DFT results

1. non-crystalline In-Zn oxide of metal composition In:Zn = 1:5, O atom (neighbours Zn at 1.92 Å (which has 4 O), Zn at 1.98 Å (4 O), In at 2.18 Å (6 O), In at 2.20 Å (6 O)), non-defective cell, melt-quench realization 1, spectrum broadened by 1 eV, photon energies calibrated using the experimental ZnO peak: LAK with a full core hole on r²SCAN geometries (remark: not checked against measurements; a learned potential made the glass) X-ray absorption cross-section σ at O K-edge peak 1 of 2 0.78 Mb, cross section at the 2nd of 2 maxima in the O K-edge NEXAFS 0.83 Mb
2. the aqueous cleavage of the Al-N bond of AlCl2(H2O)-NHAl(OH)2(H2O) (a cluster model of AlN) by H2O2 (keeping its O-O bond), 3 further explicit waters, etchant at 1 mol/L, a path on which the metal first binds the new group: r²SCAN-D4/SMD//B3LYP-D4 (remark: this method missed its lab check; the metal has fewer neighbors than in many solids, so may react far more easily than its film; the metal may hold too few waters; ωB97M-V's barriers on metals are below measured ones; forms with a further bridge, which can be much lower, were left out) ΔG‡ at 25 °C (maximum rise in G from the reactants or any prior minimum) 76.4 kJ mol⁻¹, log10 of the pseudo-first-order Eyring rate constant per bond in s⁻¹ at 25 °C and 1 mol/L etchant -0.6
3. Ge-doped cubic BN (F-43m) with 3.12% of the N sites substituted (2.7×10²¹ cm⁻³), neutral dopant in a 3m configuration, repeated periodically, cell clamped at the dopant-free r2SCAN lattice, SO coupling ignored: HSE06 on r²SCAN geometries (remark: not checked against measurements) calculated bandgap of the undoped material 5.785 eV
4. wurtzite ZnO, gold dopant on a zinc site, most stable configuration of each charge state: hybrid DFT (HSE06) (remark: not checked against measurements) ε(+1/0) − E_VBM at ΔV/V = -1.5% (hydrostatic) 0.980 eV, ε(+1/0) − E_VBM at ΔV/V = +1.5% (hydrostatic) 1.116 eV, ε(+1/0) − E_VBM at +2% biaxial (001) strain 1.262 eV, Fermi level above EV at which the stable charge state changes between +1 and 0, for the lowest-energy defect orientation at -1% strain under uniaxial stress along [100] 1.007 eV, Fermi level above EV at which the stable charge state changes between +1 and 0, for the lowest-energy defect orientation at +1% strain under uniaxial stress along [100] 1.077 eV
5. rutile SnO2, carbon dopant on an oxygen site, charge +3, spin 1/2, about C1 symmetry, nucleus: O with 1 C at 1.37 Å and 2 Sn at 2.12 to 2.17 Å, 1.37 Å from the atom with the most spin: hybrid DFT (HSE06) (remark: this charge is never the stable one; a lower, rearranged state exists) l = 1 component of the spin population in the atom's PAW sphere 0.125 electrons
6. w-AlN, germanium dopant on an aluminum site complexed with a missing nitrogen atom, charge -1, spin 1/2, about Cs symmetry, nucleus: N with 4 Al at 1.86 to 1.92 Å, 3.57 Å from the atom with the most spin, mean of 2 alike: hybrid DFT (HSE06) (remark: this charge is never the stable one) l = 1 component of the spin population in the atom's PAW sphere 0.035 electrons
7. a single In adatom on hydroxylated monoclinic HfO2(-111), with 2.3 terminal OH and 2.3 bridging OH per nm², unreacted with the surface: rev-vdW-DF2 (remark: the same calculation in r2SCAN+rVV10 missed its lab check) atomic binding energy to the surface, referenced to the atom in vacuum (positive if bound) 1.37 eV
8. non-crystalline Ga-Zn oxide of metal composition Ga:Zn = 5:1, O atom (of a hydroxyl; neighbours Ga at 1.92 Å (which has 4 O), Ga at 1.95 Å (5 O); H at 0.993 Å; 0.99 Å from the defect) at interstitial H (charge +1; as a hydroxyl; nearest metals Ga at 2.3 Å, Ga at 2.4 Å, Ga at 2.7 Å, Ga at 2.9 Å and Ga at 3.0 Å): r²SCAN with a full core hole (remark: such values missed their lab check; a learned potential made the glass) O K-edge XANES onset shift (same atom, with defect minus without) 1.70 eV, shift in the center of gravity of the O K-edge absorption relative to the same atom without the defect 1.01 eV
9. monoclinic Ga2O3, selenium dopant on an oxygen site, charge +2, on the O site with 3 Ga at 1.84 to 1.94 Å, atom: O with 1 Se at 1.86 Å and 2 Ga at 1.94 to 2.13 Å, 1.9 Å from the defect: PBEsol ΔSCF on r²SCAN geometries (remark: such values missed their lab check) ΔEB(O 1s) relative to the same site in the perfect lattice 1.87 eV, O 1s core-level shift with respect to the site-averaged pristine bulk value 1.65 eV
10. wurtzite AlN doped with O (6.25% of anion sites), charge-compensated by cation vacancies (2.08% of cation sites), (0001) film at 0% biaxial strain, Al47N45O3 cell, uniform polarization reversal through the layered hexagonal structure: HSE06 on r²SCAN+rVV10 geometries calculated electronic band gap (at the transition state) 5.02 eV
11. amorphous indium gallium zinc oxide with an atomic ratio of In:Ga:Zn = 10:1:1, O atom (bonded to 3 In; 3.62 Å from the defect) at interstitial H (charge -1; as a hydroxyl; nearest metals In at 2.5 Å, In at 2.7 Å, In at 2.8 Å, Ga at 2.8 Å and Ga at 2.9 Å): DFT (r2SCAN) (remark: such values missed their lab check; a learned potential made the glass; it may ionize in a larger cell; metals trap two of the electrons, and in HSE06 such forms are almost never as stable as charge +1) C_Q(¹⁷O) 5.82 MHz, η (EFG) 0.41
12. reaction Mo(CH2CHCH2)Cp(CO)2* + H* → Mo(CH2CHCH2)(CO)2* + CpH* on Mo(321) precovered with 10.8 H per nm², lateral cell area: 1.67 nm²: harmonic transition-state theory on RPBE//rev-vdW-DF2 (remark: an adsorbate's ring lies on the surface, and has nearly left its metal; the barrier may be too high, as the path starts above the reactants' lowest state; a lower path, on which other bonds change too, may exist; the barrier may be too low, as DFT didn't follow the whole path; DFT didn't follow the whole path; may be too fast, as any rise to the separated fragments isn't counted) log10 of the site-normalized forward rate constant in s⁻¹ at unit coverages, 200 °C -1.4, log10 of the site-normalized forward rate constant in s⁻¹ at unit coverages, 300 °C 1.3, log10 of the site-normalized forward rate constant in s⁻¹ at unit coverages, 400 °C 3.2